Computed values

crystal  symmetry  case  theory  result
Mg2VO4  Fd-3m  Cl substituting for O, 6.25% Cl  DFT (PBEsol)  density of states within about 0.4 eV of the Fermi level 0.361 states/eV per atom; spin polarisation near the Fermi level 99.74 %; net spin moment of the cell 5 μB; largest spin moment on one atom 1.342 μB
hexagonal B2GdRu3  No. 191  neutral V_{B} defect, 36-atom cell  DFT (PBEsol)  density of states within about 0.4 eV of the Fermi level 0.755 states/eV per atom; spin polarisation near the Fermi level 4.78 %; net spin moment of the cell 40.72 μB; largest spin moment on one atom 7.012 μB
trigonal Ag3AuIn2Ni6  No. 156  neutral Au_{i} defect, 36-atom cell  hybrid DFT (HSE06)  density of states within about 0.4 eV of the Fermi level 0.473 states/eV per atom
Hf2CN  R3m  neutral N vacancy, 28-atom cell  DFT (r2SCAN)  density of states within about 0.4 eV of the Fermi level 0.370 states/eV per atom